Relaxed structures from a DFT study of Cr at the (11-22)[1-100] symmetric tilt grain boundary in hcp Ru

They can include metastable forms and reference structures, such as a clean host or a free molecule. Learned potentials proposed many of the starting structures, and made any amorphous part.

A periodic cell (CrRu175, net moment 0.9 μB), relaxed in r2SCAN with the first 24 atoms held:
176
Lattice="9.3673 5.0477 0 0 10.0955 0 0 0 25.3809" pbc="T T T"
Ru 0.763 2.331 0
Ru 1.579 4.855 0
Ru 6.263 4.855 0
Ru 0.763 7.378 0
Ru 5.446 7.378 0
Ru 1.579 9.902 0
Ru 6.263 9.902 0
Ru 5.446 12.426 0
Ru 3.11 3.063 1.249
Ru 3.916 5.587 1.249
Ru 8.599 5.587 1.249
Ru 3.11 8.111 1.249
Ru 7.793 8.111 1.249
Ru 3.916 10.635 1.249
Ru 8.599 10.635 1.249
Ru 7.793 13.159 1.249
Ru 3.11 3.063 24.132
Ru 3.916 5.587 24.132
Ru 8.599 5.587 24.132
Ru 3.11 8.111 24.132
Ru 7.793 8.111 24.132
Ru 3.916 10.635 24.132
Ru 8.599 10.635 24.132
Ru 7.793 13.159 24.132
Ru 1.579 1.25 2.324
Ru 0.762 3.771 2.326
Ru 5.446 3.772 2.326
Ru 1.58 6.296 2.322
Ru 6.263 6.297 2.323
Ru 0.763 8.82 2.327
Ru 5.446 8.819 2.326
Ru 6.263 11.344 2.323
Ru 3.119 4.496 3.507
Ru 7.802 4.496 3.507
Ru 3.906 7.019 3.506
Ru 8.591 7.019 3.505
Ru 3.119 9.544 3.508
Ru 7.803 9.544 3.508
Ru 3.907 12.067 3.506
Ru 8.59 12.067 3.506
Ru 1.562 2.691 4.625
Ru 0.782 5.217 4.625
Ru 5.465 5.217 4.625
Ru 1.562 7.741 4.626
Ru 6.245 7.739 4.625
Ru 0.783 10.265 4.626
Ru 5.466 10.265 4.625
Ru 6.245 12.787 4.625
Ru 3.905 3.429 5.786
Ru 3.123 5.952 5.79
Ru 7.807 5.955 5.787
Ru 3.906 8.476 5.784
Ru 8.59 8.478 5.786
Ru 3.122 11.002 5.786
Ru 7.805 11.003 5.786
Ru 8.589 13.525 5.785
Ru 0.779 1.619 6.909
Ru 1.564 4.141 6.908
Ru 6.247 4.138 6.907
Ru 0.781 6.663 6.911
Ru 5.466 6.665 6.909
Ru 1.562 9.185 6.912
Ru 6.247 9.187 6.907
Ru 5.465 11.712 6.91
Ru 3.123 2.353 8.074
Ru 3.904 4.877 8.068
Ru 8.588 4.877 8.069
Ru 3.125 7.403 8.07
Ru 7.808 7.401 8.069
Ru 3.904 9.926 8.07
Ru 8.586 9.926 8.069
Ru 7.808 12.447 8.072
Ru 0.786 3.067 9.205
Ru 5.46 3.075 9.19
Ru 1.569 5.59 9.192
Ru 6.252 5.598 9.187
Ru 0.779 8.123 9.188
Ru 5.464 8.123 9.187
Ru 1.576 10.648 9.184
Ru 6.249 10.645 9.19
Ru 3.099 3.795 10.377
Ru 3.923 6.324 10.367
Ru 8.603 6.321 10.368
Ru 3.106 8.845 10.372
Ru 7.795 8.842 10.373
Ru 3.908 11.371 10.366
Ru 8.61 11.368 10.366
Ru 7.791 13.891 10.367
Cr 1.569 1.975 11.447
Ru 0.768 4.506 11.436
Ru 5.457 4.508 11.444
Ru 1.578 7.034 11.442
Ru 6.26 7.033 11.445
Ru 0.779 9.568 11.441
Ru 5.451 9.556 11.444
Ru 6.258 12.078 11.443
Ru 3.925 2.717 12.694
Ru 3.103 5.239 12.687
Ru 7.793 5.24 12.689
Ru 3.922 7.759 12.695
Ru 8.624 7.756 12.685
Ru 3.106 10.291 12.682
Ru 7.793 10.286 12.691
Ru 8.605 12.811 12.693
Ru 1.58 1.989 13.904
Ru 0.769 4.509 13.934
Ru 5.458 4.508 13.938
Ru 1.577 7.034 13.941
Ru 6.261 7.032 13.938
Ru 0.774 9.56 13.931
Ru 5.456 9.555 13.937
Ru 6.265 12.081 13.94
Ru 3.107 3.794 15.009
Ru 3.926 6.322 15.015
Ru 8.608 6.323 15.01
Ru 3.108 8.845 15.017
Ru 7.79 8.848 15.014
Ru 3.922 11.37 15.009
Ru 8.608 11.371 15.014
Ru 7.793 13.893 15.016
Ru 0.779 3.076 16.188
Ru 5.462 3.075 16.194
Ru 1.568 5.599 16.195
Ru 6.251 5.598 16.195
Ru 0.778 8.124 16.192
Ru 5.462 8.123 16.194
Ru 1.569 10.647 16.192
Ru 6.249 10.646 16.196
Ru 3.123 2.356 17.309
Ru 3.905 4.879 17.312
Ru 8.59 4.88 17.312
Ru 3.124 7.404 17.31
Ru 7.809 7.403 17.311
Ru 3.906 9.928 17.313
Ru 8.591 9.923 17.31
Ru 7.808 12.45 17.311
Ru 0.781 1.619 18.471
Ru 1.564 4.142 18.473
Ru 6.247 4.142 18.474
Ru 0.781 6.666 18.472
Ru 5.464 6.666 18.473
Ru 1.563 9.192 18.47
Ru 6.247 9.189 18.474
Ru 5.465 11.714 18.473
Ru 3.906 3.43 19.595
Ru 3.123 5.954 19.595
Ru 7.807 5.954 19.595
Ru 3.906 8.477 19.595
Ru 8.59 8.477 19.595
Ru 3.123 11.002 19.595
Ru 7.807 11.001 19.595
Ru 8.59 13.525 19.595
Ru 1.563 2.692 20.757
Ru 0.782 5.216 20.756
Ru 5.465 5.216 20.756
Ru 1.563 7.74 20.758
Ru 6.246 7.739 20.758
Ru 0.782 10.264 20.755
Ru 5.465 10.264 20.757
Ru 6.247 12.787 20.758
Ru 3.12 4.497 21.874
Ru 7.804 4.497 21.874
Ru 3.908 7.02 21.875
Ru 8.592 7.02 21.875
Ru 3.12 9.545 21.874
Ru 7.803 9.545 21.874
Ru 3.908 12.068 21.875
Ru 8.592 12.068 21.875
Ru 1.58 1.25 23.056
Ru 0.762 3.773 23.056
Ru 5.446 3.773 23.055
Ru 1.58 6.298 23.056
Ru 6.264 6.298 23.056
Ru 0.763 8.821 23.055
Ru 5.446 8.82 23.055
Ru 6.264 11.346 23.057

A periodic cell (CrRu175, net moment 1 μB), relaxed in r2SCAN with the first 24 atoms held:
176
Lattice="9.3673 5.0477 0 0 10.0955 0 0 0 25.3809" pbc="T T T"
Ru 0.763 2.331 0
Ru 1.579 4.855 0
Ru 6.263 4.855 0
Ru 0.763 7.378 0
Ru 5.446 7.378 0
Ru 1.579 9.902 0
Ru 6.263 9.902 0
Ru 5.446 12.426 0
Ru 3.11 3.063 1.249
Ru 3.916 5.587 1.249
Ru 8.599 5.587 1.249
Ru 3.11 8.111 1.249
Ru 7.793 8.111 1.249
Ru 3.916 10.635 1.249
Ru 8.599 10.635 1.249
Ru 7.793 13.159 1.249
Ru 3.11 3.063 24.132
Ru 3.916 5.587 24.132
Ru 8.599 5.587 24.132
Ru 3.11 8.111 24.132
Ru 7.793 8.111 24.132
Ru 3.916 10.635 24.132
Ru 8.599 10.635 24.132
Ru 7.793 13.159 24.132
Ru 1.579 1.25 2.323
Ru 0.762 3.771 2.325
Ru 5.446 3.771 2.326
Ru 1.58 6.296 2.322
Ru 6.263 6.297 2.322
Ru 0.762 8.82 2.328
Ru 5.446 8.819 2.326
Ru 6.263 11.344 2.323
Ru 3.118 4.497 3.507
Ru 7.802 4.495 3.506
Ru 3.908 7.019 3.505
Ru 8.591 7.018 3.505
Ru 3.119 9.543 3.507
Ru 7.803 9.544 3.508
Ru 3.905 12.067 3.507
Ru 8.589 12.065 3.508
Ru 1.561 2.692 4.625
Ru 0.78 5.219 4.623
Ru 5.465 5.216 4.624
Ru 1.562 7.738 4.626
Ru 6.246 7.738 4.624
Ru 0.782 10.261 4.628
Ru 5.466 10.264 4.624
Ru 6.244 12.788 4.623
Ru 3.905 3.429 5.784
Ru 3.126 5.957 5.787
Ru 7.808 5.955 5.786
Ru 3.905 8.476 5.786
Ru 8.59 8.476 5.788
Ru 3.122 11.002 5.786
Ru 7.805 11.003 5.785
Ru 8.59 13.524 5.784
Ru 0.777 1.621 6.916
Ru 1.559 4.14 6.917
Ru 6.246 4.14 6.906
Ru 0.781 6.656 6.914
Ru 5.466 6.664 6.909
Ru 1.563 9.188 6.907
Ru 6.247 9.187 6.908
Ru 5.463 11.713 6.909
Ru 3.123 2.358 8.075
Ru 3.902 4.874 8.069
Ru 8.589 4.879 8.069
Ru 3.125 7.404 8.065
Ru 7.817 7.402 8.068
Ru 3.905 9.925 8.067
Ru 8.599 9.917 8.072
Ru 7.81 12.453 8.067
Cr 0.776 3.071 9.178
Ru 5.463 3.075 9.186
Ru 1.564 5.59 9.181
Ru 6.252 5.599 9.185
Ru 0.777 8.123 9.186
Ru 5.463 8.122 9.187
Ru 6.251 10.644 9.183
Ru 1.565 10.653 9.187
Ru 3.099 3.79 10.357
Ru 3.923 6.32 10.365
Ru 8.617 6.329 10.358
Ru 3.107 8.842 10.371
Ru 7.795 8.848 10.369
Ru 3.923 11.372 10.364
Ru 8.61 11.368 10.365
Ru 7.792 13.89 10.37
Ru 1.57 1.993 11.428
Ru 0.763 4.496 11.428
Ru 5.45 4.507 11.441
Ru 1.576 7.029 11.44
Ru 6.26 7.03 11.44
Ru 0.769 9.563 11.435
Ru 5.456 9.554 11.439
Ru 6.26 12.077 11.441
Ru 3.926 2.714 12.692
Ru 3.108 5.239 12.693
Ru 7.791 5.238 12.69
Ru 3.925 7.763 12.689
Ru 8.609 7.76 12.688
Ru 3.107 10.287 12.686
Ru 7.793 10.288 12.69
Ru 8.609 12.812 12.691
Ru 1.579 1.984 13.935
Ru 0.772 4.508 13.933
Ru 5.455 4.507 13.937
Ru 1.576 7.032 13.936
Ru 6.261 7.032 13.937
Ru 0.773 9.556 13.937
Ru 5.454 9.556 13.937
Ru 6.262 12.079 13.939
Ru 3.108 3.797 15.012
Ru 3.924 6.322 15.014
Ru 8.608 6.322 15.013
Ru 3.107 8.845 15.013
Ru 7.791 8.845 15.012
Ru 3.924 11.37 15.013
Ru 8.608 11.369 15.015
Ru 7.792 13.892 15.012
Ru 0.78 3.075 16.188
Ru 5.463 3.075 16.194
Ru 1.568 5.599 16.195
Ru 6.251 5.598 16.195
Ru 0.779 8.123 16.194
Ru 5.463 8.123 16.194
Ru 1.567 10.646 16.196
Ru 6.251 10.645 16.195
Ru 3.124 2.355 17.311
Ru 3.905 4.879 17.312
Ru 8.589 4.878 17.312
Ru 3.124 7.403 17.311
Ru 7.809 7.403 17.311
Ru 3.906 9.927 17.313
Ru 8.589 9.926 17.312
Ru 7.808 12.451 17.312
Ru 0.78 1.618 18.473
Ru 1.563 4.141 18.473
Ru 6.247 4.141 18.474
Ru 0.781 6.665 18.473
Ru 5.465 6.665 18.473
Ru 1.564 9.189 18.474
Ru 6.248 9.189 18.474
Ru 5.465 11.713 18.473
Ru 3.906 3.429 19.595
Ru 3.123 5.953 19.595
Ru 7.807 5.954 19.595
Ru 3.906 8.477 19.596
Ru 8.59 8.477 19.596
Ru 3.123 11.001 19.595
Ru 7.807 11.001 19.595
Ru 8.59 13.525 19.596
Ru 1.563 2.692 20.758
Ru 0.782 5.216 20.756
Ru 5.465 5.216 20.757
Ru 1.563 7.739 20.758
Ru 6.247 7.739 20.758
Ru 0.782 10.264 20.756
Ru 5.465 10.263 20.757
Ru 6.246 12.787 20.758
Ru 3.12 4.497 21.874
Ru 7.803 4.497 21.874
Ru 3.908 7.02 21.875
Ru 8.592 7.02 21.875
Ru 3.12 9.544 21.874
Ru 7.803 9.545 21.874
Ru 3.908 12.067 21.875
Ru 8.592 12.068 21.875
Ru 1.58 1.25 23.057
Ru 0.763 3.773 23.056
Ru 5.446 3.773 23.056
Ru 1.58 6.298 23.057
Ru 6.264 6.298 23.056
Ru 0.763 8.821 23.055
Ru 5.446 8.82 23.055
Ru 6.264 11.346 23.056

A periodic cell (CrRu175, net moment 1 μB), relaxed in r2SCAN with the first 24 atoms held:
176
Lattice="9.3673 5.0477 0 0 10.0955 0 0 0 25.3809" pbc="T T T"
Ru 0.763 2.331 0
Ru 1.579 4.855 0
Ru 6.263 4.855 0
Ru 0.763 7.378 0
Ru 5.446 7.378 0
Ru 1.579 9.902 0
Ru 6.263 9.902 0
Ru 5.446 12.426 0
Ru 3.11 3.063 1.249
Ru 3.916 5.587 1.249
Ru 8.599 5.587 1.249
Ru 3.11 8.111 1.249
Ru 7.793 8.111 1.249
Ru 3.916 10.635 1.249
Ru 8.599 10.635 1.249
Ru 7.793 13.159 1.249
Ru 3.11 3.063 24.132
Ru 3.916 5.587 24.132
Ru 8.599 5.587 24.132
Ru 3.11 8.111 24.132
Ru 7.793 8.111 24.132
Ru 3.916 10.635 24.132
Ru 8.599 10.635 24.132
Ru 7.793 13.159 24.132
Ru 1.579 1.25 2.323
Ru 0.762 3.772 2.326
Ru 5.446 3.772 2.326
Ru 1.58 6.298 2.323
Ru 6.263 6.297 2.324
Ru 0.762 8.82 2.325
Ru 5.446 8.819 2.326
Ru 6.263 11.345 2.323
Ru 3.119 4.497 3.506
Ru 7.802 4.496 3.507
Ru 3.907 7.02 3.507
Ru 8.591 7.019 3.505
Ru 3.119 9.544 3.506
Ru 7.802 9.544 3.507
Ru 3.907 12.066 3.506
Ru 8.591 12.066 3.505
Ru 1.562 2.692 4.625
Ru 0.781 5.218 4.624
Ru 5.465 5.215 4.628
Ru 1.561 7.739 4.624
Ru 6.245 7.738 4.623
Ru 0.783 10.265 4.626
Ru 5.465 10.265 4.625
Ru 6.245 12.787 4.625
Ru 3.907 3.431 5.782
Ru 3.122 5.953 5.788
Ru 7.807 5.955 5.785
Ru 3.905 8.474 5.787
Ru 8.59 8.476 5.784
Ru 3.123 11.002 5.786
Ru 7.806 11.002 5.786
Ru 8.59 13.524 5.784
Ru 0.781 1.617 6.909
Ru 1.56 4.144 6.908
Ru 6.248 4.142 6.906
Ru 0.782 6.663 6.911
Ru 5.464 6.664 6.909
Ru 1.563 9.188 6.906
Ru 6.246 9.188 6.907
Ru 5.463 11.712 6.911
Ru 3.128 2.355 8.076
Ru 3.905 4.868 8.073
Ru 8.589 4.878 8.068
Ru 3.126 7.403 8.069
Ru 7.809 7.403 8.068
Ru 3.909 9.929 8.073
Ru 8.587 9.925 8.068
Ru 7.807 12.45 8.07
Ru 0.783 3.073 9.189
Ru 5.454 3.07 9.191
Ru 1.568 5.6 9.184
Ru 6.25 5.601 9.186
Ru 0.779 8.125 9.186
Ru 5.462 8.125 9.187
Ru 1.574 10.648 9.191
Ru 6.241 10.646 9.183
Ru 3.113 3.786 10.363
Ru 3.928 6.32 10.367
Ru 8.609 6.323 10.365
Ru 3.114 8.849 10.375
Ru 7.791 8.846 10.368
Cr 3.925 11.371 10.367
Ru 8.607 11.37 10.367
Ru 7.791 13.891 10.367
Ru 1.583 1.978 11.434
Ru 0.77 4.509 11.442
Ru 5.455 4.508 11.441
Ru 1.576 7.032 11.442
Ru 6.258 7.033 11.444
Ru 0.775 9.557 11.44
Ru 5.442 9.563 11.428
Ru 6.255 12.081 11.444
Ru 3.926 2.712 12.687
Ru 3.109 5.241 12.689
Ru 7.792 5.24 12.692
Ru 3.927 7.77 12.685
Ru 8.614 7.76 12.691
Ru 3.112 10.286 12.684
Ru 7.791 10.287 12.69
Ru 8.605 12.809 12.689
Ru 1.583 1.981 13.934
Ru 0.772 4.508 13.938
Ru 5.455 4.509 13.938
Ru 1.574 7.031 13.937
Ru 6.263 7.033 13.936
Ru 0.766 9.554 13.939
Ru 5.452 9.557 13.935
Ru 6.257 12.079 13.94
Ru 3.109 3.796 15.009
Ru 3.925 6.321 15.016
Ru 8.607 6.322 15.016
Ru 3.107 8.843 15.011
Ru 7.791 8.844 15.012
Ru 3.923 11.369 15.016
Ru 8.609 11.369 15.016
Ru 7.791 13.892 15.013
Ru 0.779 3.073 16.193
Ru 5.463 3.075 16.195
Ru 1.568 5.596 16.194
Ru 6.252 5.598 16.196
Ru 0.778 8.122 16.195
Ru 5.462 8.122 16.194
Ru 1.568 10.645 16.195
Ru 6.251 10.644 16.196
Ru 3.124 2.354 17.312
Ru 3.905 4.88 17.312
Ru 8.589 4.878 17.314
Ru 3.124 7.404 17.31
Ru 7.807 7.403 17.312
Ru 3.905 9.926 17.313
Ru 8.589 9.926 17.313
Ru 7.807 12.45 17.312
Ru 0.781 1.618 18.474
Ru 1.564 4.141 18.474
Ru 6.248 4.141 18.474
Ru 0.781 6.665 18.474
Ru 5.464 6.665 18.473
Ru 1.564 9.189 18.474
Ru 6.247 9.189 18.474
Ru 5.464 11.714 18.474
Ru 3.906 3.429 19.596
Ru 3.123 5.953 19.595
Ru 7.807 5.953 19.596
Ru 3.906 8.477 19.596
Ru 8.59 8.477 19.596
Ru 3.123 11.001 19.596
Ru 7.807 11.001 19.596
Ru 8.59 13.524 19.596
Ru 1.563 2.691 20.758
Ru 0.782 5.215 20.757
Ru 5.465 5.216 20.757
Ru 1.563 7.739 20.758
Ru 6.246 7.739 20.758
Ru 0.782 10.263 20.757
Ru 5.465 10.263 20.757
Ru 6.247 12.787 20.758
Ru 3.12 4.497 21.874
Ru 7.803 4.497 21.874
Ru 3.908 7.02 21.876
Ru 8.592 7.02 21.876
Ru 3.12 9.544 21.874
Ru 7.803 9.544 21.874
Ru 3.908 12.067 21.876
Ru 8.592 12.067 21.875
Ru 1.58 1.25 23.057
Ru 0.763 3.773 23.056
Ru 5.446 3.772 23.056
Ru 1.58 6.298 23.057
Ru 6.263 6.298 23.057
Ru 0.763 8.82 23.056
Ru 5.446 8.82 23.056
Ru 6.264 11.345 23.057

A periodic cell (CrRu175, net moment 1.2 μB), relaxed in r2SCAN with the first 24 atoms held:
176
Lattice="9.3673 5.0477 0 0 10.0955 0 0 0 25.3809" pbc="T T T"
Ru 0.763 2.331 0
Ru 1.579 4.855 0
Ru 6.263 4.855 0
Ru 0.763 7.378 0
Ru 5.446 7.378 0
Ru 1.579 9.902 0
Ru 6.263 9.902 0
Ru 5.446 12.426 0
Ru 3.11 3.063 1.249
Ru 3.916 5.587 1.249
Ru 8.599 5.587 1.249
Ru 3.11 8.111 1.249
Ru 7.793 8.111 1.249
Ru 3.916 10.635 1.249
Ru 8.599 10.635 1.249
Ru 7.793 13.159 1.249
Ru 3.11 3.063 24.132
Ru 3.916 5.587 24.132
Ru 8.599 5.587 24.132
Ru 3.11 8.111 24.132
Ru 7.793 8.111 24.132
Ru 3.916 10.635 24.132
Ru 8.599 10.635 24.132
Ru 7.793 13.159 24.132
Ru 1.579 1.249 2.323
Ru 0.762 3.771 2.325
Ru 5.446 3.771 2.326
Ru 1.579 6.297 2.322
Ru 6.263 6.296 2.323
Ru 0.762 8.819 2.326
Ru 5.446 8.82 2.326
Ru 6.263 11.345 2.323
Ru 3.119 4.496 3.507
Ru 7.803 4.496 3.507
Ru 3.907 7.018 3.505
Ru 8.59 7.019 3.505
Ru 3.119 9.544 3.507
Ru 7.802 9.544 3.507
Ru 3.907 12.067 3.505
Ru 8.59 12.066 3.505
Ru 1.562 2.692 4.624
Ru 0.783 5.217 4.625
Ru 5.466 5.217 4.626
Ru 1.562 7.74 4.625
Ru 6.245 7.739 4.625
Ru 0.782 10.265 4.625
Ru 5.466 10.264 4.626
Ru 6.245 12.787 4.624
Ru 3.905 3.429 5.785
Ru 3.123 5.955 5.785
Ru 7.806 5.954 5.786
Ru 3.906 8.478 5.785
Ru 8.589 8.477 5.784
Ru 3.123 11.002 5.786
Ru 7.806 11.002 5.786
Ru 8.589 13.524 5.784
Ru 0.781 1.617 6.91
Ru 1.564 4.141 6.908
Ru 6.246 4.14 6.909
Ru 0.78 6.666 6.908
Ru 5.465 6.662 6.911
Ru 1.563 9.188 6.907
Ru 6.247 9.187 6.907
Ru 5.464 11.713 6.909
Ru 3.124 2.355 8.069
Ru 3.905 4.877 8.067
Ru 8.587 4.876 8.068
Ru 3.124 7.4 8.07
Ru 7.809 7.403 8.068
Ru 3.904 9.924 8.071
Ru 8.589 9.924 8.067
Ru 7.808 12.45 8.068
Ru 0.781 3.076 9.189
Ru 5.463 3.073 9.194
Ru 1.566 5.599 9.187
Ru 6.251 5.599 9.187
Ru 0.781 8.12 9.187
Ru 5.462 8.122 9.188
Ru 1.568 10.646 9.186
Ru 6.25 10.646 9.185
Ru 3.109 3.794 10.383
Ru 3.924 6.312 10.373
Ru 8.61 6.324 10.367
Ru 3.109 8.843 10.369
Ru 7.792 8.847 10.368
Ru 3.926 11.369 10.366
Ru 8.608 11.37 10.368
Ru 7.791 13.894 10.371
Ru 1.567 1.982 11.449
Ru 0.775 4.508 11.444
Ru 5.455 4.505 11.443
Ru 1.576 7.033 11.44
Ru 6.261 7.034 11.441
Ru 0.771 9.555 11.442
Ru 5.455 9.555 11.443
Ru 6.26 12.078 11.444
Cr 3.931 2.686 12.692
Ru 7.795 5.24 12.691
Ru 3.113 5.251 12.691
Ru 3.924 7.764 12.693
Ru 8.605 7.766 12.693
Ru 3.11 10.289 12.692
Ru 7.794 10.289 12.692
Ru 8.612 12.811 12.692
Ru 1.57 1.984 13.932
Ru 0.775 4.508 13.938
Ru 5.455 4.505 13.938
Ru 1.578 7.035 13.941
Ru 6.263 7.036 13.941
Ru 0.77 9.556 13.939
Ru 5.455 9.556 13.939
Ru 6.262 12.08 13.939
Ru 3.11 3.793 15
Ru 3.924 6.312 15.009
Ru 8.61 6.324 15.015
Ru 3.109 8.842 15.015
Ru 7.792 8.846 15.016
Ru 3.926 11.367 15.016
Ru 8.608 11.37 15.014
Ru 7.791 13.893 15.014
Ru 0.78 3.076 16.194
Ru 5.462 3.073 16.189
Ru 1.566 5.6 16.195
Ru 6.251 5.599 16.195
Ru 0.78 8.12 16.196
Ru 5.461 8.122 16.194
Ru 1.568 10.646 16.196
Ru 6.25 10.647 16.197
Ru 3.124 2.356 17.312
Ru 3.907 4.879 17.314
Ru 8.589 4.878 17.314
Ru 3.124 7.401 17.311
Ru 7.809 7.404 17.313
Ru 3.905 9.925 17.31
Ru 8.59 9.926 17.314
Ru 7.808 12.451 17.313
Ru 0.781 1.618 18.473
Ru 1.565 4.143 18.474
Ru 6.247 4.141 18.472
Ru 0.78 6.667 18.474
Ru 5.465 6.663 18.471
Ru 1.563 9.19 18.475
Ru 6.247 9.188 18.474
Ru 5.464 11.714 18.474
Ru 3.906 3.429 19.595
Ru 3.124 5.954 19.596
Ru 7.807 5.953 19.596
Ru 3.907 8.478 19.596
Ru 8.59 8.477 19.596
Ru 3.123 11.002 19.596
Ru 7.806 11.001 19.596
Ru 8.59 13.524 19.596
Ru 1.563 2.692 20.759
Ru 0.782 5.216 20.757
Ru 5.465 5.216 20.757
Ru 1.563 7.74 20.757
Ru 6.246 7.739 20.758
Ru 0.781 10.264 20.757
Ru 5.466 10.264 20.756
Ru 6.247 12.787 20.758
Ru 3.119 4.497 21.874
Ru 7.803 4.497 21.875
Ru 3.908 7.019 21.876
Ru 8.592 7.02 21.876
Ru 3.12 9.545 21.874
Ru 7.803 9.545 21.874
Ru 3.908 12.068 21.875
Ru 8.592 12.068 21.875
Ru 1.58 1.25 23.057
Ru 0.762 3.773 23.056
Ru 5.446 3.772 23.055
Ru 1.58 6.298 23.057
Ru 6.263 6.298 23.057
Ru 0.763 8.821 23.055
Ru 5.446 8.821 23.055
Ru 6.263 11.346 23.057

A slab (CrRu175, net moment 1.2 μB), relaxed in r2SCAN with the first 24 atoms held:
176
Lattice="9.3673 5.0477 0 0 10.0955 0 0 0 36.82" pbc="T T F"
Ru 3.11 3.058 16.586
Ru 3.917 5.582 16.586
Ru 8.601 5.582 16.586
Ru 3.11 8.106 16.586
Ru 7.793 8.106 16.586
Ru 3.917 10.629 16.586
Ru 8.601 10.63 16.586
Ru 7.793 13.153 16.586
Ru 0.765 2.327 17.836
Ru 1.579 4.851 17.836
Ru 6.262 4.851 17.836
Ru 0.765 7.375 17.836
Ru 5.448 7.375 17.836
Ru 1.579 9.899 17.836
Ru 6.262 9.899 17.836
Ru 5.448 12.423 17.836
Ru 3.112 3.066 19.086
Ru 3.915 5.59 19.086
Ru 8.599 5.59 19.086
Ru 3.112 8.114 19.086
Ru 7.795 8.114 19.086
Ru 3.915 10.637 19.086
Ru 8.599 10.637 19.086
Ru 7.795 13.161 19.086
Ru 1.539 1.993 6.497
Ru 0.804 4.513 6.497
Ru 5.488 4.513 6.497
Ru 1.539 7.041 6.497
Ru 6.223 7.041 6.497
Ru 0.804 9.56 6.497
Ru 5.488 9.56 6.497
Ru 6.223 12.089 6.497
Ru 3.142 3.807 7.473
Ru 3.887 6.331 7.471
Ru 8.57 6.331 7.471
Ru 3.142 8.855 7.473
Ru 7.825 8.855 7.473
Ru 3.887 11.379 7.471
Ru 8.57 11.379 7.471
Ru 7.825 13.903 7.473
Ru 0.764 3.061 8.645
Ru 5.447 3.061 8.645
Ru 1.58 5.585 8.644
Ru 6.264 5.585 8.644
Ru 0.764 8.108 8.645
Ru 5.447 8.108 8.645
Ru 1.58 10.633 8.644
Ru 6.264 10.633 8.644
Ru 3.132 2.359 9.763
Ru 3.895 4.883 9.761
Ru 8.579 4.883 9.761
Ru 3.132 7.407 9.763
Ru 7.815 7.407 9.763
Ru 3.895 9.93 9.761
Ru 8.579 9.93 9.761
Ru 7.815 12.454 9.763
Ru 0.779 1.607 10.931
Ru 1.565 4.131 10.931
Ru 6.249 4.131 10.931
Ru 0.779 6.655 10.931
Ru 5.463 6.655 10.931
Ru 1.565 9.179 10.931
Ru 6.249 9.179 10.931
Ru 5.463 11.703 10.931
Ru 3.905 3.428 12.053
Ru 3.122 5.952 12.052
Ru 7.806 5.952 12.052
Ru 3.906 8.475 12.053
Ru 8.589 8.475 12.053
Ru 3.122 10.999 12.052
Ru 7.806 10.999 12.052
Ru 8.589 13.523 12.053
Ru 1.561 2.684 13.21
Ru 0.783 5.208 13.21
Ru 5.466 5.208 13.21
Ru 1.561 7.731 13.21
Ru 6.245 7.731 13.21
Ru 0.783 10.256 13.21
Ru 5.466 10.256 13.21
Ru 6.245 12.779 13.21
Ru 3.119 4.49 14.332
Ru 7.803 4.49 14.332
Ru 3.91 7.013 14.333
Ru 8.593 7.013 14.333
Ru 3.119 9.538 14.332
Ru 7.803 9.538 14.332
Ru 3.91 12.06 14.333
Ru 8.593 12.06 14.333
Ru 1.579 1.245 15.513
Ru 0.765 3.768 15.511
Ru 5.448 3.768 15.511
Ru 1.58 6.293 15.513
Ru 6.263 6.293 15.513
Ru 0.765 8.816 15.511
Ru 5.448 8.816 15.511
Ru 6.263 11.341 15.513
Ru 1.581 1.254 20.163
Ru 0.763 3.777 20.164
Ru 5.446 3.777 20.164
Ru 1.581 6.303 20.163
Ru 6.264 6.302 20.163
Ru 0.762 8.825 20.163
Ru 5.446 8.825 20.164
Ru 6.264 11.35 20.162
Ru 3.121 4.498 21.344
Ru 7.804 4.497 21.343
Ru 3.909 7.022 21.344
Ru 8.592 7.021 21.342
Ru 3.121 9.546 21.344
Ru 7.804 9.545 21.343
Ru 3.908 12.068 21.343
Ru 8.592 12.068 21.343
Ru 1.564 2.693 22.462
Ru 0.782 5.218 22.46
Ru 5.466 5.215 22.464
Ru 1.563 7.741 22.46
Ru 6.247 7.74 22.46
Ru 0.783 10.265 22.462
Ru 5.466 10.265 22.462
Ru 6.247 12.787 22.461
Ru 3.908 3.428 23.616
Ru 3.12 5.951 23.62
Ru 7.806 5.951 23.618
Ru 3.906 8.474 23.622
Ru 8.591 8.474 23.617
Ru 3.122 11 23.62
Ru 7.805 10.998 23.619
Ru 8.591 13.522 23.617
Ru 0.785 1.63 24.756
Ru 1.557 4.155 24.754
Ru 6.244 4.156 24.751
Ru 0.785 6.675 24.754
Ru 5.467 6.677 24.754
Ru 1.56 9.203 24.753
Ru 6.241 9.204 24.754
Ru 5.466 11.727 24.758
Ru 3.122 2.349 25.899
Ru 3.908 4.862 25.891
Ru 8.59 4.868 25.888
Ru 3.121 7.391 25.89
Ru 7.804 7.392 25.888
Ru 3.912 9.92 25.895
Ru 8.591 9.915 25.889
Ru 7.803 12.439 25.889
Ru 0.795 3.089 27.05
Ru 6.237 5.617 27.05
Ru 0.79 8.138 27.046
Ru 5.474 8.14 27.047
Ru 5.466 3.085 27.054
Ru 1.551 5.614 27.051
Ru 1.554 10.664 27.056
Ru 6.23 10.663 27.05
Ru 3.112 3.791 28.161
Ru 3.924 6.317 28.174
Ru 8.604 6.319 28.172
Ru 3.101 8.849 28.167
Ru 7.791 8.843 28.167
Cr 3.92 11.364 28.178
Ru 8.607 11.363 28.168
Ru 7.788 13.885 28.17
Ru 1.554 1.997 29.337
Ru 0.805 4.534 29.346
Ru 5.487 4.55 29.328
Ru 1.545 7.056 29.335
Ru 6.229 7.063 29.343
Ru 0.795 9.577 29.332
Ru 5.473 9.579 29.327
Ru 6.211 12.108 29.353
Ru 3.905 2.693 30.285
Ru 3.149 5.245 30.314
Ru 7.828 5.244 30.319
Ru 3.871 7.796 30.31
Ru 8.568 7.776 30.312
Ru 3.174 10.33 30.289
Ru 7.825 10.295 30.313
Ru 8.566 12.82 30.314
